Simulation summary

PBEsol on HSE06 geometries predicts that a nitrogen–magnesium defect pair (N$_{\mathrm{O}}$–Mg$_{\mathrm{Al}}$) in α-aluminium oxide (R-3c, no. 167) (charge 0, spin 1, about C1 symmetry, nucleus: O with 3 Al at 1.83 to 1.94 Å and 1 Mg at 2.07 Å, 2.7 Å from the atom with the most spin) (remark: the sign means little, as η is near 1) has a ¹⁷O quadrupole coupling constant of 2.15 MHz.